Relaxed structures from a DFT study of As on Al's site near the interface of Al2O3 on cation-terminated In0.5Ga0.5As(001)

They can include metastable forms and reference structures, such as a clean host or a free molecule. Learned potentials proposed many of the starting structures, and made any amorphous part.

A periodic cell (Al115As97Ga56H4In56O196, charge -2), relaxed in HSE06:
524
Lattice="11.849 11.7451 0 -11.849 11.7451 0 0.4268 0.5867 31.418" pbc="T T T"
In -5.333 5.626 0.034
In -5.331 17.389 0.016
Ga -2.765 3.123 0.085
O -3.99 10.578 0.138
O 7.855 10.569 0.113
In 0.509 11.843 0.084
In -11.353 11.851 0.08
Ga -2.763 14.874 0.065
Ga 2.67 3.312 0.242
Ga 2.675 15.045 0.228
In -0.417 6.598 0.282
In -0.441 18.366 0.258
In -5.711 11.799 0.467
In 6.14 11.795 0.452
Ga 2.944 9.163 0.849
Ga -2.885 9.261 0.841
Ga 8.962 9.267 0.829
Ga -8.931 9.165 0.855
As 4.404 4.747 1.514
As 4.4 16.478 1.52
As -4.191 13.549 1.65
As -1.583 16.455 1.639
As -1.587 4.703 1.658
As 7.654 13.538 1.66
As -4.309 7.447 1.757
As 1.565 7.467 1.822
As -10.15 13.41 1.832
As 1.708 13.408 1.83
As -4.306 19.198 1.753
As 1.547 19.205 1.817
As -1.292 10.763 1.868
As 10.55 10.764 1.869
As -7.413 10.622 2.016
As 4.449 10.625 2.019
In 0.059 3.215 3.116
In -5.905 15.014 3.067
In 0.063 14.965 3.096
In 5.942 15.007 3.08
Ga 3.122 6.083 3.193
Ga -2.809 12.105 3.214
Ga 9.036 12.099 3.23
Ga -2.938 17.813 3.245
Ga 3.116 17.823 3.187
Ga -2.943 6.067 3.256
In -5.835 8.955 3.278
In 6.024 8.958 3.285
In 0.099 9.113 3.305
In 0.092 20.856 3.304
Ga -8.827 12.09 3.405
Ga 3.028 12.089 3.407
As 1.706 4.625 4.624
As -4.192 10.527 4.605
As 7.655 10.528 4.631
As 1.704 16.366 4.618
As -1.517 1.833 4.712
As -4.31 4.617 4.696
As -7.494 7.588 4.724
As -1.525 7.574 4.672
As 4.362 7.593 4.73
As -7.363 13.549 4.708
As 4.486 13.544 4.722
As -1.514 13.585 4.692
As -4.307 16.366 4.683
As -1.528 19.317 4.672
As -10.153 10.535 4.786
As 1.7 10.537 4.79
In 0.121 6.122 6.107
Ga -2.871 9.075 6.133
Ga 8.982 9.068 6.147
In -5.785 11.985 6.103
In 6.059 11.988 6.132
In 0.06 12.06 6.149
In 0.121 17.862 6.1
In 0.063 0.305 6.161
Ga -2.903 3.219 6.197
Ga 3.062 3.217 6.161
In -5.853 6.133 6.166
In 6.005 6.133 6.162
Ga -8.802 9.073 6.229
Ga 3.052 9.078 6.235
Ga -2.898 14.967 6.177
Ga 3.054 14.962 6.165
As 1.696 1.746 7.621
As -1.492 4.69 7.61
As 4.417 4.674 7.632
As -4.251 7.628 7.609
As 1.671 7.589 7.634
As 7.604 7.615 7.616
As 10.338 10.544 7.613
As -7.389 10.556 7.61
As -1.521 10.556 7.597
As 4.449 10.558 7.636
As -4.235 13.458 7.614
As 1.683 13.494 7.623
As 7.611 13.459 7.646
As -1.491 16.427 7.599
As 4.405 16.421 7.637
As 1.668 19.327 7.629
In 0.089 3.208 9.096
Ga 3.059 6.138 9.096
Ga -2.86 6.165 9.07
In -5.842 9.08 9.113
In 0.065 9.085 9.068
In 6.021 9.078 9.116
Ga -8.767 12.017 9.073
Ga -2.874 12.007 9.097
Ga 3.056 12.025 9.091
Ga 8.987 11.996 9.114
In -5.82 14.941 9.077
In 6.006 14.945 9.097
In 0.078 14.953 9.103
Ga -2.848 17.892 9.071
Ga 3.041 17.876 9.104
In 0.067 20.804 9.085
As -4.228 4.698 10.522
As -10.145 10.525 10.495
As 1.655 10.553 10.523
As -7.41 13.491 10.549
As -4.207 16.414 10.522
As 1.678 4.699 10.553
As -1.496 7.61 10.557
As 4.433 7.577 10.561
As 7.626 10.527 10.577
As -4.245 10.552 10.567
As -1.508 13.467 10.565
As 4.412 13.488 10.563
As 10.364 13.468 10.564
As 1.658 16.442 10.566
As -1.497 19.324 10.571
As 4.425 19.319 10.562
Ga -2.86 3.24 11.994
Ga 3.069 3.238 11.99
In 6.085 6.135 12.031
Ga 8.979 9.031 12.046
Ga -2.889 9.057 12.014
Ga 3.015 9.059 11.958
In 11.99 11.976 12.001
In -5.794 12.066 12.05
In 6.06 12.052 12.025
Ga -2.85 14.973 12.031
Ga 3.027 14.97 12.009
Ga 3.009 20.773 11.983
In 0.111 6.166 12.062
In 0.082 12.001 12.054
In 0.09 17.884 12.104
In 6.039 17.872 12.056
As 4.396 10.518 13.334
As 1.701 1.784 13.418
As -7.445 10.508 13.357
As 10.407 10.477 13.431
As -1.481 4.675 13.495
As 4.462 4.677 13.469
As -4.202 7.591 13.528
As 1.684 7.656 13.539
As -1.549 10.509 13.483
As -4.222 13.576 13.527
As 1.625 13.559 13.469
As 7.644 13.564 13.466
As 4.433 16.383 13.481
As -1.481 16.376 13.566
As -4.194 19.299 13.555
As 1.665 19.383 13.567
Ga 3.091 12.053 14.741
Ga -8.781 11.995 14.773
Ga 9.045 12.001 14.809
Ga 3.143 6.179 14.928
In -5.85 9.128 14.874
In 6.007 9.15 14.851
Ga -2.841 12.06 14.934
Ga 3.05 17.826 14.935
In 0.109 3.192 14.97
Ga -2.857 6.074 15.026
In -0.058 9.003 15.025
In 5.946 14.881 15.024
In 0.087 14.948 15.136
In -5.852 15.006 15.057
Ga -2.822 17.814 15.085
In -0.048 20.738 15.095
As 7.482 10.791 16.14
As -10.271 10.724 16.244
As 1.58 10.698 16.169
As 1.869 4.607 16.326
As -4.39 10.746 16.311
As 4.543 13.132 16.348
As -7.3 13.208 16.318
As 4.517 19.293 16.346
As 4.482 7.676 16.435
As 10.393 13.414 16.379
As 7.638 16.315 16.477
As 1.78 16.428 16.517
As -1.475 7.428 16.629
As -1.445 13.306 16.552
As -4.226 16.396 16.61
As -1.527 19.21 16.698
Ga 2.923 20.797 17.356
Ga 2.724 9.036 17.502
Ga -3.096 9.094 17.524
Ga 8.865 9.386 17.516
Ga -8.758 14.596 17.632
Ga 3.089 14.565 17.626
In -5.437 6.434 17.797
In 6.463 6.694 17.882
In 0.271 0.523 17.992
In 0.506 5.994 18.027
Ga -2.969 14.579 18.016
Ga 9.093 14.8 17.967
In 0.515 12.126 18.097
O 1.429 7.842 18.175
O 1.592 19.727 18.156
In -5.739 12.138 18.289
In 0.448 17.964 18.269
O -4.47 8.145 18.422
O 9.803 10.604 18.448
In 6.341 12.165 18.397
O 1.585 2.179 18.54
O 7.351 8.523 18.572
O 1.596 13.855 18.583
H -1.83 4.098 18.692
O -4.002 13.252 18.946
O -7.5 15.079 18.938
O 8.167 13.582 18.955
O 4.33 14.982 18.974
O -8.887 9.969 19.063
O 2.414 9.988 19.123
O -3.126 10.166 19.137
H -2.211 15.459 19.052
O 3.413 6.038 19.522
O 3.439 17.711 19.514
O -7.488 12.463 19.598
Al 1.538 20.716 19.591
O 0.722 4.71 19.714
Al 1.119 8.675 19.694
O -6.072 10.291 19.7
O 0.739 16.368 19.737
Al 4.61 4.846 19.763
Al -4.621 9.294 19.778
O -0.518 9.321 19.842
O 4.045 12.303 19.769
Al 4.614 16.496 19.791
O 6.102 17.518 19.785
O -5.758 17.603 19.786
Al 1.167 3.02 20.03
O 5.075 9.469 19.991
As 6.815 9.585 19.984
Al 10.453 10.675 20.044
O -0.213 11.754 19.99
O 11.862 11.865 19.992
O -0.053 21.165 20.008
Al -1.704 10.677 20.148
Al 1.164 14.704 20.067
Al 3.704 10.656 20.183
Al -7.759 10.807 20.152
O -0.055 18.693 20.423
O 0.069 7.136 20.572
Al 4.336 13.873 20.576
Al -7.46 14.008 20.575
Al 8.135 13.288 20.712
O -0.337 2.579 20.838
Al -3.825 13.233 20.769
O -0.365 14.256 20.841
O 6.306 13.923 20.881
O -5.559 13.953 20.92
Al 3.147 6.836 21.001
O 2.303 8.329 21
Al 3.157 18.499 20.991
O 2.369 20.025 20.971
O 2.618 2.978 21.057
O -2.271 12.265 21.135
O 9.685 12.257 21.1
O 2.601 14.669 21.107
O -2.232 21.22 21.148
Al 0.503 5.601 21.207
O -4.661 8.199 21.213
Al 0.48 17.259 21.214
Al -5.629 6.676 21.343
O 7.144 8.158 21.251
Al -0.755 20.1 21.307
Al 6.175 6.678 21.383
Al -0.916 8.413 21.403
O 4.784 15.742 21.395
O -7.061 15.788 21.365
O -2.334 9.637 21.495
O -3.268 14.855 21.517
O 8.624 14.894 21.524
Al -0.415 12.596 21.643
Al 11.506 12.637 21.612
O -8.634 10.626 21.792
O 3.07 10.635 21.899
O -4.493 11.934 21.942
O 7.452 11.997 21.921
Al -5.118 15.433 21.922
Al 6.726 15.424 21.884
Al -1.502 3.338 21.959
O 2.151 5.669 21.974
O 4.556 6.898 22.039
Al -1.535 15.046 21.95
O 2.144 17.39 21.981
O 4.592 18.645 22.001
O -0.845 4.983 22.199
O -7.533 12.953 22.174
O -0.865 16.672 22.221
O 4.352 12.976 22.253
Al 3.094 4.111 22.419
O -10.548 12.724 22.415
O 1.242 12.696 22.418
Al 3.103 15.812 22.435
O -4.896 17.173 22.369
O 6.971 17.175 22.352
Al -3.294 20.307 22.384
O -1.996 7.422 22.48
Al -3.408 8.578 22.539
O 0.299 9.095 22.549
Al 2.114 9.244 22.519
O -1.889 19.172 22.452
Al 2.203 20.977 22.465
Al -5.853 12.846 22.615
Al 6.054 12.86 22.571
O 0.395 20.727 22.589
Al -2.857 11.466 22.808
Al 9.067 11.538 22.753
Al -8.954 12.104 22.839
Al 2.886 12.166 22.814
O 10.95 11.433 22.983
O -0.982 11.464 23.064
O -0.79 2.382 23.28
O -0.84 14.101 23.281
O 6.591 14.451 23.345
O -5.313 14.442 23.371
Al -1.535 6.06 23.479
Al -1.531 17.805 23.474
O 1.648 3.775 23.621
O 8.648 9.959 23.554
O 1.628 15.498 23.621
O 2.938 19.854 23.648
O 4.176 4.759 23.705
O 2.87 8.091 23.665
O -3.321 9.968 23.728
O 4.174 16.502 23.703
Al 1.082 2.096 23.803
Al 3.83 6.57 23.803
Al 1.035 13.827 23.804
Al 3.831 18.303 23.797
O -4.179 19.446 23.799
Al 0.012 21.964 23.802
O -4.257 7.682 23.875
Al -0.044 10.249 23.865
Al -4.51 5.964 24.026
O -2.998 12.89 23.966
O 8.93 12.903 23.956
Al -4.519 17.752 24.032
O 1.848 22.093 24.058
O -2.845 5.181 24.241
O 1.746 10.295 24.158
O -2.852 16.94 24.242
O -5.672 12.212 24.398
O 6.254 12.209 24.361
O -9.006 13.034 24.383
O 2.791 13.042 24.379
O -0.063 18.109 24.439
O -0.079 6.385 24.454
Al -4.495 13.516 24.6
Al 7.412 13.518 24.56
Al 1.21 5.129 24.731
O 5.304 6.827 24.735
Al 1.207 16.854 24.728
O 5.267 18.538 24.781
Al -1.535 13.426 24.91
Al 10.359 13.462 24.92
Al 8.24 8.964 25.016
Al -3.668 8.933 25.141
Al 2.4 8.96 25.128
Al 2.439 20.737 25.093
O 0.243 13.211 25.249
Al -6.778 16.424 25.238
Al 5.062 16.452 25.248
O 6.832 16.547 25.248
O -5.016 16.558 25.24
O -0.781 21.324 25.233
O 0.283 1.491 25.25
O 2.654 5.951 25.267
O -0.833 9.556 25.275
O 2.649 17.683 25.264
O -5.486 9.549 25.437
O 6.397 9.567 25.366
O -2.325 19.329 25.525
O -2.371 7.567 25.583
Al -3.288 4.151 25.723
Al -0.438 7.777 25.734
Al -3.291 15.898 25.712
Al -0.41 19.525 25.685
O -1.583 3.382 25.818
Al 6.13 11.253 25.839
O -1.602 15.104 25.813
Al -6.44 8.154 25.915
Al 5.427 8.187 25.87
Al -5.743 11.237 25.88
Al -8.114 13.229 25.896
Al 3.719 13.237 25.875
O 7.877 14.264 26.033
O -7.19 14.798 25.979
O 4.633 14.812 25.97
O -3.999 14.276 26.052
O 3.749 8.756 26.228
O 1.277 20.071 26.207
O 3.749 20.521 26.231
O 1.055 4.328 26.318
O 1.254 8.303 26.262
O -2.087 12.253 26.308
O 9.798 12.271 26.301
O 1.046 16.058 26.316
O 4.628 11.847 26.526
O 8.63 9.721 26.632
O -7.236 11.834 26.577
O -3.244 9.702 26.728
Al -1.557 10.515 26.72
Al 10.325 10.525 26.675
Al 0.782 1.069 26.845
Al 0.766 12.797 26.838
O 4.553 5.381 26.904
O 4.543 17.123 26.928
Al 2.644 5.121 27.015
Al 2.633 16.859 27.015
O -0.685 18.33 27.043
Al -2.446 18.417 27.025
Al -0.395 3.678 27.107
O -0.704 6.566 27.074
Al -2.467 6.657 27.081
O -5.265 7.479 27.112
O 6.577 7.503 27.079
O 0.262 11.186 27.077
O 2.42 13.235 27.123
O -9.417 13.253 27.137
Al -0.409 15.406 27.098
O 0.294 22.941 27.059
O -4.871 12.064 27.233
O 6.991 12.059 27.217
O -3.119 16.82 27.247
O -3.135 5.059 27.266
Al -3.371 13.061 27.387
Al 8.491 13.054 27.371
Al 2.63 8.094 27.612
Al 2.622 19.849 27.593
Al -6.976 15.438 27.737
Al 4.86 15.427 27.733
O -0.258 2.081 27.888
O -0.264 13.814 27.889
O 1.949 6.454 28.002
Al 7.654 8.871 27.978
O 1.938 18.208 27.984
Al 5.611 6.362 28.122
Al -4.2 8.841 28.062
Al 5.602 18.087 28.146
O 3.124 3.831 28.212
O -1.003 9.457 28.226
O 3.108 15.562 28.21
O -1 21.224 28.194
Al 5.443 12.131 28.336
O 4.186 7.573 28.43
O 6.082 9.732 28.423
Al -6.41 12.151 28.367
Al 0.277 17.957 28.437
O -2.965 19.242 28.426
O 4.179 19.321 28.418
Al 0.287 6.213 28.455
O -2.971 7.467 28.498
O -5.754 9.708 28.487
O -6.914 13.874 28.49
O 4.928 13.857 28.467
O -3.117 14.448 28.53
O 8.748 14.438 28.527
O -5.583 16.4 28.484
O 6.258 16.377 28.496
Al 0.401 10.403 28.613
Al 0.4 22.166 28.602
O -0.077 4.504 28.702
O 1.995 9.531 28.696
Al 3.101 13.705 28.749
Al -3.845 16.006 28.713
Al 7.994 15.983 28.728
O -0.084 16.247 28.689
O 1.99 21.286 28.686
Al -8.743 13.726 28.767
O -2.588 12.094 28.864
O 9.265 12.095 28.851
O 3.741 11.91 29.129
O -8.109 11.927 29.162
Al 10.635 13.124 29.243
Al -1.201 13.104 29.252
Al -6.642 8.567 29.444
Al 5.233 8.586 29.418
Al -1.846 20.241 29.425
Al -1.833 8.48 29.47
O -3.37 9.524 29.525
O 8.462 9.536 29.462
O 6.21 7.135 29.749
O -0.375 7.196 29.689
O -0.044 11.744 29.739
O -0.393 18.948 29.664
O -0.048 23.506 29.727
O -5.672 7.11 29.775
Al -8.797 10.491 29.76
Al 3.063 10.485 29.757
Al -3.767 11.175 29.788
Al 8.079 11.181 29.765
O 6.526 12.049 29.831
O -5.318 12.05 29.846
O 1.739 2.139 29.926
O 1.74 13.868 29.918
Al 0.65 3.537 30.029
Al 0.656 15.273 30.011
O -3.529 16.519 30.437
O -3.539 4.752 30.451
O -0.95 2.674 30.564
O -7.659 9.388 30.589
O 4.221 9.398 30.58
O -0.946 14.414 30.556
H -7.709 14.996 30.691
H 4.153 14.987 30.684
O 1.495 4.644 31.084
O 1.503 16.375 31.068
O -1.394 8.782 31.198
O -9.688 10.784 31.246
O 2.184 10.784 31.247
O -1.414 20.545 31.158
